Calculated properties

| compound | symmetry | system | functional | remark | result |
|---|---|---|---|---|---|
| ordered Hg₀.₅Zn₀.₅Te | Pna2₁ | - | HSE | - | calculated minimum vertical band gap 0.998 eV |
| VPtGa(110) | I4mm | t_film = 9.8 Å | LDA | doubtful: it includes the strain energy of another functional's geometry | surface formation energy 2.11 J m⁻² |